Calculated properties

We ran r2SCAN on Ba4HfTi3O12 (space group R3m) (temperature: 300, doping: 20) and found that its computed band gap (+) or band overlap (−) with spin–orbit coupling is 3.93 eV.